Sc3HfTi2P6 (space group C2/m) by DFT (r2SCAN) => ⟨dNN⟩ (Ti site, 6-fold coordination) 2.541 Å
Ca2HfTiSb4 (space group P2/m) by DFT (r2SCAN) => ⟨dNN⟩ (Ti site, 6-fold coordination) 2.853 Å
Ti2N2O (space group C2/m) by hybrid DFT (HSE06) => ⟨dNN⟩ (Ti site, 6-fold coordination) 2.034 Å
W2TiS5Te (space group Cm) by r²SCAN+D3(BJ) => ⟨dNN⟩ (Ti site, 6-fold coordination) 2.480 Å